With hybrid DFT (HSE06), we obtain for Se-site B in ordered ZnSe0.25S0.75 (P-43m, cubic) (an ordered alloy) a shortest B–S bond length, q = +5 of 1.83 Å, a displacement of B from the lattice site in charge state +5 of 2.80 Å, a shortest B–S bond length, q = +3 of 1.85 Å, a displacement of B from the lattice site in charge state +3 of 2.33 Å, a shortest B–S bond length, q = +1 of 1.88 Å and a displacement of B from the lattice site in charge state +1 of 1.28 Å.